Calculated properties

Formula & Case & Theory & Remark & log10 of the Cu(111)/SiO2 uptake rate ratio at 150 °C & log10 of the Cu(111)/SiO2 uptake rate ratio at 250 °C & log10 of the Cu(111)/SiO2 uptake rate ratio at 350 °C \\
\hline
clean Cu(111) compared with amorphous SiO2 with an OH density of 4.1 nm⁻² & initial uptake of tetraisopropoxohafnium after the inhibitor bis(dimethylamino)dimethylsilane (100 Pa; a layer with a one-molecule gap in each cell wherever it stays), precursor at 10 Pa & transition-state theory on r2SCAN+rVV10 (no better than guessing on published processes) & this method missed its lab check on sticking probabilities; first steps on ideal surfaces, not a film's selectivity; one patch of a glass that a learned potential made; the slab has a lower form; this approach missed its lab check on selectivity; uptake on Cu(111) may be too high; uptake on SiO2 may be too high & 0.0 & 0.1 & 0.7 \\